## thermal Co(EtCp)2/CH3CH(CH3)OH process depositing Co on Co(0001), doses: 10 Pa for 2 s then 100 Pa for 10 s, with 5 s purges
a mean-field microkinetic model on r2SCAN+rVV10//rev-vdW-DF2 (worse than guessing on published processes) results
remark: this model missed its lab check; the model has no sink for the precursor's carbon, so any that stays limits growth; saturation is unsure, as dense layers rebuild the surface; no growth of Co, with solid C favoured; that may be false, as this functional puts deposition too far uphill
net growth per cycle (GPC) of Co at 100 °C: 0.00 atoms/nm²
net growth per cycle (GPC) of Co at 200 °C: 0.00 atoms/nm²
net growth per cycle (GPC) of Co at 300 °C: 0.00 atoms/nm²
net growth per cycle (GPC) of Co at 400 °C: 0.00 atoms/nm²